We ran SevenNet-0 (machine-learned potential) on BiAgSeS (P3m1) and found that its volume is 26.7 Å³ per atom.
We ran WC on ZnMoN2 (P63/mmc) and found that its calculated band gap is 0.25 eV.
We ran optPBE-vdW on LiThNTe (R-3m) and found that its mean electron mass is 0.48 electron masses.
When Ag2Ga2S3Te (P3m1) (on the lattice of In2Ga2S3Te) is calculated with r2SCAN+D3(BJ), the density of states within about 0.2 eV of the Fermi level is 0.393 states/eV per atom.
In the lab, unstrained KNbO3 (orthorhombic, Amm2) shows a thermal conductivity of 4 W/(m K). When rhombohedral KNbO3 (R3m) (+2.4% biaxial strain in the (11-20) plane) is calculated with r2SCAN, the lowest optical phonon at the zone centre (negative if imaginary) is 161.4 cm⁻¹, the mean lattice thermal conductivity at 300 K is 7.764 W/(m K), the lattice thermal conductivity across the c axis at 300 K is 8.195 W/(m K), the lattice thermal conductivity along the c axis at 300 K is 6.901 W/(m K) and the mean lattice thermal conductivity at 300 K with a single isotope of each element is 7.802 W/(m K).
When RbAgS (P63/mmc) is calculated with LDA (remark: doubtful: the gap is so narrow that the bands may be inverted), the hole mass (harmonic mean over directions) is 0.115 m_e.
We ran HSEsol on vanadium digermanide (I4/mmm) and found that its lowest optical phonon at the zone centre (negative if imaginary) is 176.6 cm⁻¹.
When Mg6Hf2ZrIn3 (C2/m) (at 4 GPa) is calculated with MACE-MPA-0 (machine-learned potential) (remark: without LO-TO splitting), the top optical phonon is 265 cm⁻¹.